We ran HSE06 on r2SCAN geometries on an O atom (neighbours Ga at 1.83 Å (which has 3 O), Zn at 1.99 Å (4 O), In at 2.12 Å (5 O); 2.9 Å from the defect) at an O vacancy holding one H (charge 0; as H on metal; the missing O was bonded to 1 In, 2 Ga and 1 Zn; nearest metals Ga at 1.7 Å, In at 1.8 Å, Ga at 2.1 Å, Zn at 2.6 Å and Zn at 3.6 Å) in amorphous phase of In-Ga-Zn-O with 1:2:1 cation stoichiometry (remark: a learned potential made the glass; this form is never the stable one in HSE06) and found that its site-projected s spin magnetisation (PAW sphere) is 0.004 electrons and its p-orbital spin population in the atom's PAW sphere is 0.053 electrons.
When the Σ9 (114)[1-10] symmetric tilt grain boundary in CsCl-type RhAl is calculated with DFT-r2SCAN (remark: not checked against measurements), the separation energy is 3.68 J/m^2.